Calculated properties

- Bi diffusing via O-Si⁴⁺-O in a-SiO2 (model C, site 60, Si-O-Si bond angles of 131° and 129°): HSE06 hopping barrier 1.94 eV